Calculated properties

the B2Pt3 (0001) surface (R-3c, No. 167) (B-terminated, with 3 Pt beneath) was studied in DFT (r2SCAN), where its surface energy equals 1.56 J/m2. The (100) surface of Ag2TeO3 (P21/c) (ending in Ag2O over TeO) was studied in DFT (r2SCAN), where its surface energy equals 0.28 J/m2. the AgCoO4Pt (110) surface (Imma, No. 74) (terminated by a half-occupied layer of Ag, with O beneath) was studied in r2SCAN+U, where its surface energy equals 1.46 J/m2. Within DFT (r2SCAN), the (10-14) surface of SrCu2Si (R-3m) (ending in Cu over SrSi) is found to have a surface energy of 0.98 J/m2. A (10-3)-oriented surface of mangangordonite (MnAl2(PO4)2(OH)2·8H2O) (terminated by 2 O, with O2H6 beneath) was studied in r2SCAN+U, where its surface energy equals 0.43 J/m2. Within DFT (r2SCAN), the (103) surface of Sc2SeS2 (Immm) (ending in S over Sc2Se) is found to have a surface energy of 0.57 J/m2. the IrPtSn2Sr (101) surface (P4/nmm, No. 129) (terminated by a half-occupied layer of Sr, with PtSn beneath) was studied in DFT (r2SCAN), where its surface energy equals 0.95 J/m2. Within DFT (r2SCAN), the Al20PrTi2 (110) surface (Fd-3m, No. 227) (terminated by 1.5 Al (out of 5 Al), with a half-occupied layer of TiAl, 2 Al, 3.5 Al (out of 5 Al) and PrTiAl5 beneath) is found to have a surface energy of 1.34 J/m2. The (0001) surface of WC-type ZrSe (P-6m2) (ending in half a plane of Se over Zr) was studied in DFT (r2SCAN), where its surface energy equals 1.58 J/m2. The (101) surface of ThP2 (Pnma) (ending in ThP over P) was studied in DFT (r2SCAN), where its surface energy equals 1.09 J/m2. Within r2SCAN+U, the O3SiV (010) surface (C2/c, No. 15) (VO2-terminated, with VSi2O2 beneath) is found to have a surface energy of 1.35 J/m2. Within r2SCAN+rVV10, the lithium tellurite (001) surface (C2/c, No. 15) (Te-terminated, with O beneath) is found to have a surface energy of 0.16 J/m2. Within DFT (r2SCAN), the (0001) surface of ZnPtF6 (R-3) (ending in half a plane of Zn over 3 F) is found to have a surface energy of 0.75 J/m2. the KSm(SO4)2·H2O (110) surface (P21/c, No. 14) (O-terminated, with KO and KH beneath) was studied in DFT (r2SCAN), where its surface energy equals 0.41 J/m2. Within DFT (r2SCAN), the As3Be2PSn2 (001) surface (C2, No. 5) (terminated by a half-occupied layer of As, with Sn beneath) is found to have a surface energy of 1.05 J/m2. Within DFT (r2SCAN), the AgCuO4Sr2 (100) surface (P4/mmm, No. 123) (terminated by a half-occupied layer of SrAg, with 2 O beneath) is found to have a surface energy of 1.47 J/m2. the D03 Fe3Ge (110) surface (Fe3Ge-terminated, with Fe3Ge beneath) was studied in DFT (r2SCAN), where its surface energy equals 1.70 J/m2. Within DFT (r2SCAN), the Cu3NbS3Se (11-20) surface (R3m, No. 160) (terminated by a half-occupied layer of Cu2S2, with CuNbSeS beneath) is found to have a surface energy of 0.65 J/m2. the Al4CeGe2Pt (10-14) surface (R-3m, No. 166) (Al-terminated, with Al and Ge beneath) was studied in DFT (r2SCAN), where its surface energy equals 0.97 J/m2. The (101) surface of Zr2Ag (I4/mmm) (ending in half a plane of Ag over Zr) was studied in DFT (r2SCAN), where its surface energy equals 1.82 J/m2. the hexavanadium tridecaoxide (100) surface (C2/m, No. 12) (terminated by a half-occupied layer of O, with O and V beneath) was studied in DFT (r2SCAN), where its surface energy equals 0.86 J/m2. the hafnium pentatelluride (021) surface (Cmcm, No. 63) (terminated by a half-occupied layer of Te, with a half-occupied layer of Te and Te beneath) was studied in r2SCAN+rVV10, where its surface energy equals 0.26 J/m2. The (101) surface of Sr3Fe2O5 (Immm) (ending in half a plane of Sr over Sr and O) was studied in r2SCAN+U, where its surface energy equals 1.19 J/m2. Within DFT (r2SCAN), the (102) surface of SrIrO4 (Pbcm) (ending in O over O and O) is found to have a surface energy of 0.73 J/m2.